{"formula": "Cl/Si0.5Ge0.5(100)-(2×1) at a coverage of 1 Cl per dimer atom", "case": "recoil ejection of GeCl from the surface, 7.903 eV center-of-mass recoil of GeCl along the outward normal, with its Ge atom 2.09 Å below the highest atom and 3 Ge-Si bonds to the substrate, cell area 1.22 nm², T = 0 K, one trajectory", "xc": "r2SCAN molecular dynamics", "kinetic energy of the GeCl along the normal (at 163.48 fs) [eV]": 0.81, "kinetic energy of the GeCl along the normal (at 211.18 fs) [eV]": 0.49}